Simulation summary

When the point defect Hf(Zr) (8-fold site) in Co2Zr3Si4 (C2/m, monoclinic) (11.1% Hf) is calculated with PBEsol, the DOS within ~0.4 eV of EF is 0.603 states/eV per atom. When the point defect P(Se) (site 9 of 10) in TaTi2Sn2Se10 (P3m1, trigonal) (1 in 30) is calculated with TM, the DOS within ~0.4 eV of EF is 0.379 states/eV per atom.